First-principles data

- TaNbCN (P3m1), (112̄0) surface, 4.5 Å film: rev-vdW-DF2 average DOS within approximately ±0.2 eV of the Fermi level 0.675 states/eV per atom
- Ba₂Pt (R3̄m), (112̄0) surface, 13.5 Å film: TM average DOS within approximately ±0.2 eV of the Fermi level 0.662 states/eV per atom
- Au₆Cu₅ (Immm), (001) surface, 17.8 Å film: r2SCAN+SOC average DOS within approximately ±0.2 eV of the Fermi level 0.296 states/eV per atom
- V2MoRu3 (P4/mmm): HSE06 average DOS within approximately ±0.2 eV of the Fermi level 0.759 states/eV per atom
- Mg₅Bi (P6̄2m): HSE06 (remark: doubtful) average DOS within approximately ±0.2 eV of the Fermi level 0.443 states/eV per atom
- TiPt₅, (100) film, about 10 Å thick, with Cu for the outermost Pt: vdW-DF-cx average DOS within approximately ±0.2 eV of the Fermi level 0.698 states/eV per atom
- CoPd₃Ni₃ (R3m), (112̄0) surface, 6.5 Å film: r2SCAN average DOS within approximately ±0.2 eV of the Fermi level 0.830 states/eV per atom, DOS spin polarization near E_F -61.88 %, maximum spin magnetic moment on a single atom 2.149 Bohr magnetons
- Sc₆C₂Bi₃ (I4/mmm), (101) surface, 13.0 Å film: HSE06 average DOS within approximately ±0.2 eV of the Fermi level 0.368 states/eV per atom
- TiWB2 (Pmc21), (010) surface, 13.4 Å film: rev-vdW-DF2 average DOS within approximately ±0.2 eV of the Fermi level 0.397 states/eV per atom
- FeCo₅ (P4/mmm): TM average DOS within approximately ±0.2 eV of the Fermi level 0.891 states/eV per atom, DOS spin polarization near E_F -64.13 %, maximum spin magnetic moment on a single atom 2.484 Bohr magnetons
- Pd5Au4Ag2 (P-1), (100) surface, 14.3 Å film: LDA average DOS within approximately ±0.2 eV of the Fermi level 0.537 states/eV per atom
- TaCrGaC (P-3m1), (11-20) surface, 6.0 Å film: r2SCAN+rVV10 average DOS within approximately ±0.2 eV of the Fermi level 0.436 states/eV per atom, DOS spin polarization near E_F 37.54 %, maximum spin magnetic moment on a single atom 2.565 Bohr magnetons
- YRu₄P₂ (P4₂/mnm), (001) surface, 3.7 Å film: HSE12s average DOS within approximately ±0.2 eV of the Fermi level 0.817 states/eV per atom
- Co₅Ni₂ (C2/m), (001) surface, 5.4 Å film: vdW-DF2 average DOS within approximately ±0.2 eV of the Fermi level 1.283 states/eV per atom, DOS spin polarization near E_F -70.04 %, maximum spin magnetic moment on a single atom 1.891 Bohr magnetons
- IrPt (I4₁/amd), (001) surface, 3.9 Å film: optPBE-vdW (remark: doubtful) average DOS within approximately ±0.2 eV of the Fermi level 1.543 states/eV per atom
- SrN (C2/m), (001) surface, 13.3 Å film: BEEF-vdW average DOS within approximately ±0.2 eV of the Fermi level 0.698 states/eV per atom